Computed values

orthorhombic SrAgGa (Imm2) by DFT (PBEsol) -> electrical resistivity at 300 K 34.5 micro-ohm cm
monoclinic HfTiVSi6 (Cm) by DFT (PBEsol) -> electrical resistivity at 300 K 30.5 micro-ohm cm
tetragonal CaIrGe3 (I4mm) by DFT (PBEsol) -> electrical resistivity at 300 K 29.9 micro-ohm cm
orthorhombic Sc3GaO (Pmmm) by r2SCAN meta-GGA (remark: doubtful) -> electrical resistivity at 300 K 31.9 micro-ohm cm
cubic CaYCuAg (F-43m) by DFT (PBEsol) -> electrical resistivity at 300 K 17.5 micro-ohm cm
Ti2RhC (P63/mmc) by r2SCAN meta-GGA -> electrical resistivity at 300 K 15.0 micro-ohm cm
hexagonal Zr2As (P-62m), at the lattice parameters of Ti2As by DFT (PBEsol) -> electrical resistivity at 300 K 93.7 micro-ohm cm
hexagonal Y3RuAl3Si2 (P-62m) by r2SCAN meta-GGA (remark: doubtful) -> electrical resistivity at 300 K 55.9 micro-ohm cm
tetragonal Hf2Mo2C3 (I4/mmm) by r2SCAN meta-GGA -> electrical resistivity at 300 K 37.9 micro-ohm cm
hexagonal Ta4GaGeC2 (P-6m2) by DFT (PBEsol) -> electrical resistivity at 300 K 18.5 micro-ohm cm
body-centered cubic barium by DFT (PBEsol) -> electrical resistivity at 300 K 30.4 micro-ohm cm; vs measured: resistivity = 36 μΩ cm (293 K, electrical conductivity)
tetragonal Y3Cu2Ag (P4/mmm) by r2SCAN meta-GGA -> electrical resistivity at 300 K 23.1 micro-ohm cm
cubic perovskite BaNbO3 (Pm-3m) by DFT (PBEsol) -> electrical resistivity at 300 K 8.8 micro-ohm cm
Ti3Mo5 (P-4m2) by r2SCAN meta-GGA -> electrical resistivity at 300 K 22.1 micro-ohm cm
cubic ordered RuGa0.5Al0.5 (Fm-3m), at the lattice parameters of Co2GaAl by DFT (PBEsol) -> electrical resistivity at 300 K 5.1 micro-ohm cm
monoclinic Mo3Al2Si4 (C2) by r2SCAN meta-GGA -> electrical resistivity at 300 K 56.2 micro-ohm cm
tetragonal WRu4Al3 (P4/mmm) by DFT (PBEsol) -> electrical resistivity at 300 K 10.5 micro-ohm cm
tetragonal Sc3Pd2Zn (P4/mmm) by DFT (PBEsol) -> electrical resistivity at 300 K 20.9 micro-ohm cm
Ti4IrRh (P4/mmm) by DFT (PBEsol) -> electrical resistivity at 300 K 9.9 micro-ohm cm
tetragonal CaPdIn5 (P4/mmm) by DFT (PBEsol) -> electrical resistivity at 300 K 13.1 micro-ohm cm
TiVC2 (R-3m) by r2SCAN meta-GGA -> electrical resistivity at 300 K 28.3 micro-ohm cm
orthorhombic HfNb3C4 (Cmmm) by DFT (PBEsol) -> electrical resistivity at 300 K 21.7 micro-ohm cm
TiMo5 (P4/mmm) by DFT (PBEsol) -> electrical resistivity at 300 K 5.9 micro-ohm cm
VCu (P21/m) by DFT (PBEsol) -> electrical resistivity at 300 K 24.8 micro-ohm cm